Simulation summary

## C2H4N2O2 in P21/c, at 1.5 GPa
HSE06+D3 results
calculated E_g^dir: 4.861 eV
hole effective mass (harmonic mean over directions): 2.375 m₀

## AgIn2AsS2 in I-4m2, tetragonal
PET-MAD-S 1.6+D3(BJ) (machine-learned potential) results
remark: without LO-TO splitting
highest phonon wavenumber at q = 0 (without LO–TO splitting): 293 cm-1

## AgCNSe in Pnnm, orthorhombic, (010) biaxial strain, ε = -2.4%
HSE06 results
calculated E_gap: 3.14 eV

## KLiTeBr4Cl2 in C2, monoclinic
HSE06 results
remark: doubtful
hole effective mass (harmonic mean over directions): 3.391 m₀

## C10Br22 in P-1, triclinic, (100) biaxial strain, ε = -0.8%
PBEsol+D3 results
electronic density of states near the Fermi level (within about 0.4 eV): 0.161 states/eV per atom

## W4Ni in I4/m, tetragonal, (001) biaxial strain, ε = -2%
MACE-MPA-0 (machine-learned potential) results
atomic volume: 14.9 A^3/atom

## Cu5FCl4 in I4/mmm, tetragonal
r2SCAN results
ρ_calc: 4.807 g/cm³
average nearest-neighbor distance: 2.314 Å
a: 8.396 Å
c lattice constant: 4.690 Å
average distance from the Cu site to its first coordination shell: 2.431 Å

## ordered Mg0.5Zn0.5S0.5Se0.5 in Pm, monoclinic, +1.6% biaxial (001) strain at constant perpendicular cell length
LDA results
strain-induced change in total energy: 4.995 meV per atom
mean in-plane normal stress in the tension-positive convention: 2.315 GPa